Simulation summary

Calculations on the etch step (*O)3Si(OH) + HF(g) → (*O)3SiF + H2O(g) (HF replacing OH, with a neighbouring group of the surface as the proton's relay) on α-quartz SiO2(10-10) with 7.6 vicinal silanols per nm² (1.31 nm² slab model) with HSE06-D3(BJ)//r2SCAN+rVV10 with a CCSD(T) cluster correction (remark: r2SCAN+rVV10 missed its lab check on barriers; a higher saddle may lie on the way) yield an E(TS) − E(adsorbed reactants) of 1.71 eV, a saddle-point energy relative to the separated-reactant asymptote of 1.10 eV, an Ea,rev (from adsorbed products) of 1.45 eV and an overall energy barrier (largest increase from any state to a subsequent one, including desorption) of 1.80 eV. Calculations on the reaction Ge2H5* → GeH* + GeH4(g) (elimination from an adsorbed fragment; the group's GeH3 leaves with one of its own H atoms) at the two atoms of one dimer (Si-Ge2H5 and Si-H) on 2×1-reconstructed Si(001), otherwise H-terminated (lateral cell area of 2.36 nm²) with ωB97M-V//r2SCAN+rVV10 with a CCSD(T) cluster correction (remark: not checked against measurements; the saddle covers only part of the step) yield an activation barrier relative to the start of the reaction pathway of 1.64 eV, a reverse barrier from an intermediate of 0.16 eV and an overall energy barrier including desorption (largest rise from any state to a later one) of 1.79 eV.